Calculated properties

At the ωB97X-D3(BJ) level, an intermediate in the gas-phase ligand-exchange reaction CuI + Al(C2H5)3 → Cu(C2H5) + Al(C2H5)2I (spin singlet, original and newly formed bonds coexisting) shows a copper–iodine distance for the bond that the reaction cleaves of 2.44 Å, a Cu–I Mayer BO (bond cleaved in the reaction) of 0.81, an aluminum–carbon distance for the bond that the reaction cleaves of 2.25 Å, an Al–C Mayer BO (bond cleaved in the reaction) of 0.44, a Cu–C distance (bond formed in the reaction) of 2.02 Å and a Cu-C MBO (bond formed on reaction) of 0.65. According to ωB97X-D3(BJ), the bimolecular gas-phase insertion step SiF2 + CuI → Cu(SiF2I) has a R_Cu–I (reacting bond in reactant 1) of 2.37 Å, a BO_Mayer(Cu–I) of the reacting bond in reactant 1 of 1.04 and a Hirshfeld charge of Cu in the first reactant of 0.36 e.